Simulation summary

[DFT-PBEsol] indium aluminum gallium nitride (In3AlGaN5) (space group Cm): hole effective mass (harmonic mean over directions) = 0.170 m0, alloy formation enthalpy from the Cm parent compounds In3Ga2N5 and In3Al2N5 = 0.691 meV/atom
[SevenNet-l3i5 (machine-learned potential)] titanium vanadium oxide (TiVO4) (space group P2_1/m): volume = 16.9 Å^3/atom
[vdW-DF-cx] ordered Hf0.6Zr0.4C (space group R-3m) (remark: doubtful: it includes the strain energy of another functional's geometry): E_f = -1.07 eV/atom
[DFT-r2SCAN] Cu-Ga-Al compound CuGaAl (space group F-43m): a-axis lattice constant = 5.719 angstrom
[DFT (LDA)] alpha-CV2, (010) face, 5.7 Å film: near-Fermi-level density of states (DOS, window half-width ≈ 0.2 eV) = 1.038 states/eV per atom
[DFT-PBE] As2Re3S3 (space group P-62m), neutral antisite As on the Re sublattice, 24-atom cell: near-Fermi-level density of states (DOS, window half-width ≈ 0.4 eV) = 0.565 states/eV per atom
[HSE06@PBE] indium gallium aluminum nitride (In2GaAlN4) (space group Pm): calculated width of the largest electronic gap close to EF = 1.577 eV, calculated energy of the lowest unoccupied state relative to the highest occupied state = 1.577 eV
[DFT-PBE] hafnium zirconium nitride (HfZr2N3) (space group C2/m), (100) face, 6.9 Å film: E_vac − EF = 2.29 eV
[DFT (LDA)] Au-Ag compound Au3Ag (space group R-3m), neutral Au vacancy (site 4 of 4), 32-atom cell (remark: doubtful): near-Fermi-level density of states (DOS, window half-width ≈ 0.4 eV) = 0.344 states/eV per atom
[DFT-PBEsol] orthorhombic NiGe (space group Pnma), (010) surface, 8.6 Å film: mean nearest-neighbor separation = 2.310 angstrom, film thickness measured between the outermost atomic centers = 6.861 angstrom, minimum interatomic distance = 2.294 angstrom
[WC] SSeW (space group P3m1), As at the S position (site 1 of 4), 1 in 16: calculated energy of the lowest unoccupied state relative to the highest occupied state = 0.000 eV
[SevenNet-l3i5 (machine-learned potential)] AsOYZn (space group P4/nmm), (100) face, 5.9 Å film: specific surface energy = 0.91 J/m²
[DFT-PBEsol] GeO8Si2Sn (space group P1) (remark: doubtful): hole effective mass (harmonic mean over directions) = 3.289 m0
[DFT-r2SCAN] diamond cubic Si, Bi substitutional, 1 in 54: ΔE_sub = 1.82 eV
[SevenNet-0 (machine-learned potential)] β-Ga2O3 (space group C2/m), N substituting for O (site 1 of 3), 1 in 18: ΔE_sub = 4.71 eV
[DFT-PBE] hafnium tantalum carbide (Hf2Ta3C5) (space group Immm), (010) face, 6.8 Å film (remark: doubtful: it includes the strain energy of another functional's geometry): specific surface energy = 1.60 J/m²